DFT results

DFT-r2SCAN run on (1 1 0)-oriented Mg₁₆Ca₇LiF₄₈ surface [C2, No. 5] (remark: may be polar) finished: surface energy = 0.7 J/m2
DFT-r2SCAN run on AlCu₃Ho₃Si₂ [P6̄2m, No. 189] finished: volume = 18 Å³/atom
r2SCAN+D4 run on YSb₄Te₂ [R3̄m, No. 166] finished: computed band gap = 0.0 eV
DFT-r2SCAN run on AlZn₂SiPSe₄ [C222₁, No. 20] finished: computed band gap = 2.2 eV
DFT-r2SCAN run on Co₂Tl₂O₇ [Fd3̄m, No. 227] finished: formation energy = -0.9 eV/atom
vdW-DF3-opt2 run on SnPbS₂ [Pm, No. 6] finished: exfoliation energy = 32.4 meV/Å²
DFT-r2SCAN run on Hf6RuSb2 [P-62m] finished: volume = 21 Å³/atom
DFT-r2SCAN run on (0001)-oriented hexagonal Co₂Ge surface finished: work function = 4.3 eV
DFT-HSE06 run on CsSeH [Cmc2₁, No. 36] finished: volume = 33 Å³/atom
DFT-r2SCAN run on Al₂₀Ga₃Nb₅Hf₂ [Cmmm, No. 65] finished: bulk modulus = 128 GPa
DFT-HSE06 run on TaAlO₄ [P2/c, No. 13] finished: computed least direct gap = 5.54 eV, computed band gap with spin-orbit coupling = 5.28 eV
G0W0@r2SCAN (with r2SCAN's spin-orbit coupling added) run on SnBeAsP [Cc, No. 9] finished: computed least direct gap by G0W0 with spin-orbit coupling = 1.66 eV, computed excess of the least direct gap over the band gap by G0W0 with spin-orbit coupling = 0.12 eV